Compound	Space group	System	Functional	Volume [Å³ per atom]
Ta2Zr2SiGe	Imma	(001) biaxial strain, ε = +2%	PET-OMAD-S (machine-learned potential)	18.5